Simulation summary

[r²SCAN] La on a Hf site at the (1̄11) twin boundary of monoclinic HfO₂, most stable site, charge -1, one solute atom per 1.32 nm² (remark: no finite-size charge correction; the two grains differ in potential): shortest La-O distance from the solute = 2.34 Å, Bader charge of the La solute = 2.14 e, Voronoi volume of the La solute = 12.9 Å³